When a full inhibitor layer of methanesulfonic acid (bound by MeSO3H → CH3SO3* + ½ H2) on bare W(110) (1.48 nm² cell, 6.1 molecules per nm²) is calculated with r2SCAN+rVV10, the mean d(O-W) of the bonds to the surface is 2.17 Å, the mean d(S-W) of the bonds to the surface is 3.00 Å, the Bader charge of the largest adsorbed moiety of a molecule, averaged over the molecules is -0.72 e and the μ_cell(inhibited) − μ_cell(uninhibited), positive for the positive end outward is 1.53 e Å.